* Ge3 La2 Pd4 Si1 (P-4m2): DFT-r2SCAN number of 4s electrons per germanium atom in filled states 1.4, occupied Ge 4s band centre relative to EF -8.86 eV, number of 4p electrons per germanium atom in filled states 2.8, occupied Ge 4p band centre relative to EF -3.06 eV, number of 3p electrons per silicon atom in filled states 2.7, occupied Si 3p band centre relative to EF -3.25 eV
* Ag2 Bi1 Cl6 Rb1 (R3): r2SCAN+rVV10 number of 4p electrons per rubidium atom in filled states 6.0, centroid of the occupied Rb 4p PDOS (E_VBM = 0) -9.93 eV, number of 4d electrons per silver atom in filled states 9.9, centroid of the occupied Ag 4d PDOS (E_VBM = 0) -1.96 eV, number of 6s electrons per bismuth atom in filled states 2.0, centroid of the occupied Bi 6s PDOS (E_VBM = 0) -9.99 eV